formula, symmetry, system, theory, remark, result
H₄Lu₄S₂SeTe, C2/m, -, r2SCAN, -, formation energy per atom -1.5 eV/atom
As₃B₇P₂Sb₂, R3m, (112̄0) in-plane biaxial strain of +2.4%, PBEsol, doubtful: two programs disagree under PBEsol, energy relative to the unstrained structure 16.51 meV/atom